When SiC adsorbed on Al/Ir-terminated IrAl(110) is calculated with rev-vdW-DF2, the nearest surface Ir distance from adsorbate C is 1.95 Å, the nearest surface Al distance from adsorbate C is 2.12 Å, the nearest surface Ir distance from adsorbate Si is 2.47 Å, the nearest surface Al distance from adsorbate Si is 2.74 Å and the carbon–silicon bond length in the adsorbate is 1.80 Å.

We ran transition-state theory on optB88-vdW//r2SCAN+rVV10 on the reaction [C2H3O2]* + TiCl4 → Cl* + [C2H3O2]TiCl3 at a full inhibitor layer of acetic acid (bound by AcOH + OH* → C2H3O2* + H2O; 3.4 per nm²) on a-SiO2 with an OH site density of 4.1 sites/nm² (lateral cell area 1.45 nm², under 10 Pa of gas) (remark: not checked against measurements; an unconfirmed saddle; one patch of a glass that a learned potential made; the slab has a lower form; with estimated vibrations) and found that its log10 of the first-order rate constant for reaction of the adsorbed species, in s⁻¹, at 250 °C is -0.6.

We ran LAK on r2SCAN geometries on an O atom (neighbours Ga at 1.92 Å (which has 4 O), In at 2.14 Å (4 O), In at 2.17 Å (6 O); 1.97 Å from the defect) at an O vacancy holding one H (charge 0; as H on metal; the missing O was bonded to 1 In and 2 Ga; nearest metals In at 1.7 Å, Ga at 1.8 Å, In at 2.7 Å, Ga at 2.8 Å and Ga at 3.3 Å) in amorphous In-Ga-Zn oxide (In:Ga:Zn = 1:2:1) (remark: not checked against measurements; a learned potential made the glass; it may ionize in a larger cell; this form is never the stable one in HSE06) and found that its ¹⁷O isotropic hyperfine coupling constant is -71.0 MHz, its ¹⁷O hyperfine principal value (smallest in magnitude) is -56.0 MHz, its ¹⁷O hyperfine tensor eigenvalue of second-largest magnitude is -56.0 MHz and its ¹⁷O hyperfine principal value (largest in magnitude) is -100 MHz.

When the reaction RuO4 → RuO4* (in which the surface's Si-N bond parts) at a full inhibitor layer of 1,2,4-triazole (bound by triazole + NH2* → C2H2N3* + NH3; 3.4 per nm²) on amorphous Si3N4 with 4.3 NH2 and 4.3 NH per nm² (1.16 nm² cell, gas at 10 Pa) is calculated with transition-state theory on optB88-vdW//r2SCAN+rVV10 (remark: not checked against measurements; a structure isn't fully relaxed; from a constrained structure, not a true saddle; its edge-sharing tetrahedra may be unusually reactive; one patch of a glass that a learned potential made; the slab has a lower form; with estimated vibrations), the log10 of the first-order rate constant for reaction of the adsorbed species, in s⁻¹, at 250 °C is -20.8.